- intermetallic Ba2Au3Sn6 (No. 189): r²SCAN imaginary part of the dielectric constant due to interband transitions at 0.5 eV 50, imaginary part of the dielectric constant due to interband transitions at 0.75 eV 43, imaginary part of the dielectric constant due to interband transitions at 1 eV 37, imaginary part of the dielectric constant due to interband transitions at 1.25 eV 29, imaginary part of the dielectric constant due to interband transitions at 1.5 eV 30, imaginary part of the dielectric constant due to interband transitions at 2 eV 23
- Rh2GeSb (Pmn21): r²SCAN imaginary part of the dielectric constant due to interband transitions at 3 eV 16, imaginary part of the dielectric constant due to interband transitions at 5 eV 12
- CoRhPt (I4mm): r²SCAN imaginary part of the dielectric constant due to interband transitions at 3 eV 12, imaginary part of the dielectric constant due to interband transitions at 5 eV 5.1
- yttrium nickel germanide Y3Ni4Ge4 (No. 71): r²SCAN imaginary part of the dielectric constant due to interband transitions at 3 eV 14, imaginary part of the dielectric constant due to interband transitions at 5 eV 9.6